Computed values

the decomposition of surface-bound O₃ to surface-bound O₂ and O on Rh(111) with 9.9 coadsorbed CO per nm² (periodic surface cell of 1.01 square nanometres) was studied in harmonic transition-state theory on r2SCAN+rVV10//rev-vdW-DF2 (remark: the same calculation in rev-vdW-DF2 missed its lab check on clean surfaces' barriers; it may split as it lands; the slab's lower magnetic state isn't used), where its log10 kf(200 °C) in s⁻¹ equals 12.9, its log10 kf(300 °C) in s⁻¹ equals 12.9 and its log10 kf(400 °C) in s⁻¹ equals 12.9.
Within harmonic transition-state theory on RPBE//rev-vdW-DF2, the reaction Ru(EtCp)(dmpd)* → Ru(CH3C(CH)CHC(CH2)CH3)(EtCp)* + H* on Ru(10-15) precovered with 5.9 CO per nm² (1.69 nm² cell, dmpd: 2,4-dimethylpentadienyl) (remark: the barrier may be too high, as the path starts above the reactants' lowest state; may be too fast, as any rise to the separated fragments isn't counted; the reactant is unbound in this method, so this means little) is found to have a log10 kf(200 °C) in s⁻¹ of 13.0, a log10 kf(300 °C) in s⁻¹ of 13.1 and a log10 kf(400 °C) in s⁻¹ of 13.1.
Within harmonic transition-state theory on RPBE//rev-vdW-DF2, the reaction Ir(hfac)(CO)2* → Ir(hfac)(CO)* + CO* on Ir(100) (hfac: hexafluoroacetylacetonate) (remark: the barrier may be too low, as DFT didn't follow the whole path; it probably has a faster way to split) is found to have a log10 kf(200 °C) in s⁻¹ of 11.5, a log10 kf(300 °C) in s⁻¹ of 11.7, a log10 kf(400 °C) in s⁻¹ of 11.9 and a log10 of the reactive uptake coefficient per gas-surface collision at T = 300 °C of 0.0.